Computed values

Within r2SCAN meta-GGA, KMgCuSe2 (P2/c) (at 4 GPa) is found to have an a-axis lattice constant of 7.467 Å, a b-axis lattice constant of 5.561 Å, a lattice constant c of 6.016 Å, a theoretical density of 4.139 g/cm3, a nearest-neighbor distance averaged over all atoms of 2.510 Å and a shortest bond length from Mg to its first coordination sphere of 2.557 Å.